Calculated properties

α-AlF3 (R-3c), Bi on Al's site by DD-RSH-CAM => distance from the Bi atom to its nearest neighbour, F (charge -2) 2.11 Å, displacement of the Bi atom from the lattice site (charge -2) 0.90 Å, distance from the Bi atom to its nearest neighbour, F (charge -4) 2.40 Å, displacement of the Bi atom from the lattice site (charge -4) 1.22 Å